{"formula": "amorphous InGaZnO4", "case": "O vacancy holding two H (charge +1; as two H on metals; the missing O was bonded to 1 Ga and 2 Zn; nearest metals Zn at 1.7 Å, Zn at 2.6 Å, Ga at 3.5 Å, Zn at 3.5 Å and Zn at 3.5 Å)", "xc": "r²SCAN", "remark": "not checked against measurements; a learned potential made the glass; this form is never the stable one in HSE06", "standard deviation of the whole ESR pattern from In, Ga and H hyperfine splittings [mT]": 15.5, "standard deviation of the whole ESR pattern from In, Ga and H hyperfine splittings (without the nucleus that adds most) [mT]": 8.7, "participation ratio of the spin (as a share of a cell of about 170 atoms)": 0.037}